Computed values

Within r2SCAN+rVV10, a free-standing (100) slab of polar orthorhombic (Pca21) Hf0.5Zr0.5O2 with 6 cation layers (polarization along c, alternating Hf and Zr planes, 1 O per 26 Å² cell on each surface replaced by 2 Cl each) (remark: not checked against measurements) is found to have a mean bond length of Cl bound to 1 cation (at the polarization's negative face) of 2.38 Å, a mean Bader charge of Cl bound to 1 cation (at the polarization's negative face) of -0.61 e, a mean M–(μ_2-Cl) bond distance on the face with negative bound charge of 2.56 Å, an average Bader charge of Cl bonded to 2 cations at the negative polar face of -0.64 e, a mean M–(μ_2-O) bond distance on the face with negative bound charge of 1.92 Å and an average Bader charge of O bonded to 2 cations at the negative polar face of -1.18 e.

Within r2SCAN+rVV10, an m-ZrO2 (001) slab in vacuum (P21/c, 6 cation layers) (after adsorption of 2 HCl per 27 Å² on each of the two surfaces) (remark: not checked against measurements) is found to have a mean cation–chlorine bond length for 1-fold coordinated surface chlorine of 2.55 Å, a ⟨q_Bader⟩ for surface Cl coordinated by 1 cation of -0.68 e, a mean cation–Cl bond length for 2-coordinate Cl at the surface of 2.64 Å, a mean QTAIM charge of surface Cl with 2 nearest-neighbour cations of -0.66 e, a mean cation–O bond length for 3-coordinate O at the surface of 2.08 Å and a mean QTAIM charge of surface O with 3 nearest-neighbour cations of -1.29 e.